Computed values

PBEsol on HSE06 geometries run on C [Fd-3m], F on C's site, charge +2, spin 1/2, about C3v symmetry, nucleus: F with 1 C at 1.46 Å, part of the defect, 1.95 Å from the atom with the most spin (remark: in a test radical the isotropic part was over 25% off the all-electron value) finished: a_iso(¹⁹F) = 2913 MHz, anisotropic ¹⁹F hyperfine constant b (A∥ = a + 2b) = 2.77 MHz
r²SCAN run on rutile SnO2 [P42/mnm], Ti substituting for Sn, net charge 0 e (remark: such values missed their lab check, which had only other elements) finished: mean initial-state Sn 3d binding energy shift of 2 atoms at 3.2 Å from the defect centre, relative to the pristine crystal = 0.07 eV, mean initial-state Sn 3d binding energy shift of 3 atoms at 3.7 Å from the defect centre, relative to the pristine crystal = 0.00 eV
r²SCAN run on low-density a-InGaZnO4 model with ρ = 5.53 g·cm⁻³, In atom (with a share of the trapped electrons; neighbours O at 2.16, 2.22, 2.23 and 2.26 Å; nearest metal Zn at 2.95 Å; 2.74 Å from the defect) at interstitial H (charge -1; as a hydroxyl; nearest metals In at 2.6 Å, In at 2.7 Å, In at 2.9 Å, Ga at 3.1 Å and In at 3.3 Å) (remark: a learned potential made the glass; metals trap two of the electrons, and in HSE06 such forms are almost never as stable as charge +1) finished: defect-induced increase in the s-electron population of the atom's sphere = 0.07
scalar-relativistic CCSD(T) run on neutral In atom interacting with a neutral Te atom in vacuum, lowest electronic state found, classical scattering, repulsive part of the potential, vs. center-of-mass energy (remark: not checked against measurements) finished: momentum transfer cross-section σmt at a collision energy of 100 eV = 5.54 Å², momentum transfer cross-section σmt at a collision energy of 300 eV = 3.64 Å²
ωB97M-V//PBE0-D3(BJ) run on gas-phase reaction Sb(OMe)3 + NH3 → Sb(NH2)(OMe)2 + MeOH (remark: not checked against measurements) finished: reaction enthalpy ΔHr at T = 298 K = 31.2 kJ/mol, ΔG (298 K, 1 bar) = 26 kJ/mol, ΔG (500 K, 1 bar) = 21 kJ/mol, ΔG (700 K, 1 bar) = 16 kJ/mol
transition-state theory on HSE06-D3(BJ)//r2SCAN+rVV10 run on amorphous TiO2 with 4.1 OH/nm², reaction O-H* + RuO4 → O-RuO3(OH)*, 1.46 nm² surface unit cell, gas-phase pressure of 10 Pa (remark: r2SCAN+rVV10 missed its lab check on sticking probabilities; its electronic state is in doubt; one patch of a glass that a learned potential made; the product can fall back, so it assumes a further step that takes 1 s) finished: log10 of net reaction events per site per second at 150 °C, disregarding competing reactions = -18.9, log10 of net reaction events per site per second at 250 °C, disregarding competing reactions = -17.9, log10 of net reaction events per site per second at 350 °C, disregarding competing reactions = -17.2, log10 of net reaction events per site per second at 450 °C, disregarding competing reactions = -16.7
rev-vdW-DF2 run on isolated Mn adatom on clean Ta-terminated θ-TaN(0001) (remark: the same calculation in r2SCAN+rVV10 missed its lab check on barriers) finished: lowest hopping diffusion barrier = 0.041 eV
LAK on r2SCAN geometries run on amorphous-phase Ga2O3, Ga atom (bonded to 5 O; 2.81 Å from the defect) at an O vacancy holding two H (charge +2; as one H on metal and a hydroxyl; the missing O was bonded to 3 Ga; nearest metals Ga at 1.8 Å, Ga at 1.9 Å, Ga at 2.4 Å, Ga at 3.1 Å and Ga at 3.5 Å) (remark: such values missed their lab check; a learned potential made the glass) finished: ⁷¹Ga quadrupole coupling constant (C_Q) = 16.4 MHz
r²SCAN run on a-InGaZnO (In:Ga:Zn = 1:4:1), O atom (bonded to 2 Ga and 1 Zn; 2.91 Å from the defect) at an O vacancy holding one H (charge -1; as H on metal; the missing O was bonded to 1 In and 2 Ga; nearest metals Ga at 1.7 Å, In at 1.8 Å, Ga at 2.3 Å, Ga at 3.2 Å and Ga at 3.3 Å) (remark: not checked against measurements; a learned potential made the glass; metals trap two of the electrons, and in HSE06 such forms are almost never as stable as charge +1; without the cell's charged background, about 0.2 eV higher per unit of positive charge; with the core hole its sign may differ) finished: initial-state O 1s core-level shift (CLS) from the mean O binding energy in the defect-free film = 0.37 eV, ΔEB(O 1s, initial state) with respect to the same site in the defect-free cell = 0.14 eV
HSE06 on r2SCAN geometries run on In-Zn-O in the amorphous phase (In:Zn at. ratio 1:3), O atom (bonded to 2 In and 2 Zn; 3.39 Å from the defect) at an O vacancy holding two H (charge +2; as one H on metal and a hydroxyl; the missing O was bonded to 1 In and 3 Zn; nearest metals Zn at 1.9 Å, Zn at 1.9 Å, In at 2.4 Å, Zn at 2.5 Å and Zn at 3.0 Å) (remark: such values missed their lab check; a learned potential made the glass; the sign means little, as η is near 1) finished: ¹⁷O quadrupole coupling C_Q (eQV_zz/h) = 2.14 MHz
harmonic transition-state theory on optB88-vdW//rev-vdW-DF2 run on H-transfer step from adsorbed CH2NH2 to the Ru(0001) surface, CH2NH2* → CHNH2* + H* (remark: the same calculation in rev-vdW-DF2 missed its lab check on barriers) finished: log10(k1/s⁻¹), forward step, T = 200 °C = 10.3, log10(k1/s⁻¹), forward step, T = 300 °C = 10.7, log10(k1/s⁻¹), forward step, T = 400 °C = 11.1, log10 of the reverse rate coefficient in s⁻¹ per surface site at 300 °C, for unit coverages of the reacting species = 8.1
r²SCAN run on Si, N at a substitutional site adjacent to Sn at a substitutional site, charge -1, Cs but nearly C3v symmetry, local vibrational mode: the 2nd highest of 2 finished: kinetic energy distribution (KED) fraction for the N atom in the defect = 0.77, squared amplitude of the normalized mass-weighted eigenvector on a Si atom 1.84 Å from the defect N = 0.12, higher of the kinetic energy distribution (KED) fractions for the 2 silicon atoms 1.83 Å from the defect's nitrogen = 0.05, mode KE fraction on one Si at 1.83 Å from defect N (lower of 2 values) = 0.04, angular deviation from ⟨111⟩ of the motion of the nitrogen atom in the defect = 20 °
r2SCAN+rVV10 run on cristobalite-like GeSe2 [I-42d], Sb substituting for Se finished: minimum Sb–Ge interatomic distance in charge state +1 = 2.70 Å, antimony displacement from the lattice site in the +1 charge state = 0.94 Å, minimum Sb–Ge interatomic distance in charge state 0 = 2.63 Å, antimony displacement from the lattice site in the 0 charge state = 0.48 Å, minimum Sb–Ge interatomic distance in charge state -1 = 2.55 Å, antimony displacement from the lattice site in the -1 charge state = 0.36 Å
ωB97M-V/SMD//B3LYP-D4 with 12 explicit outer waters run on [Co(C2H3N3)(H2O)5]²⁺(aq) ⇌ [Co(C2H2N3)(H2O)5]⁺(aq) + H⁺(aq), ligand, in any protonation state: 1,2,4-triazole (remark: this method missed its lab check; the method's mean absolute error on like measurements is 1.6 log units) finished: pK_a at 25 °C = 6.5, standard Gibbs free energy of reaction at 25 °C = 37.3 kJ/mol
CCSD(T)//PBE0-D3(BJ) run on the gas-phase reaction WOF4(OMe2) → WOF4 + Me2O finished: enthalpy of bond dissociation at 298 K = 94.0 kJ/mol
r²SCAN run on L12 SnPd3, r2SCAN-optimized geometry finished: product of bulk resistivity and electron mean free path, ρ₀λ, for constant mean free path = 45.5 ×10⁻¹⁶ Ω m²